Simulation summary

formula	method	remark	distance to the nearest C atom (at the easiest hop's saddle) [Å]	height above the clean surface's outermost atom (at the easiest hop's saddle) [Å]	Bader charge (at the easiest hop's saddle) [e]	magnitude of its Hirshfeld spin moment (at the easiest hop's saddle) [μB]
single Co adatom on graphene under 1.5% of biaxial tension	r²SCAN+rVV10	functionals disagree on its spin	2.07	1.98	0.27	2.83